DFT results

Task: estimate the PBEsol result for Pb₂YPS₆ (space group Fm-3m).
Answer: mean atomic volume 22 Å³ per atom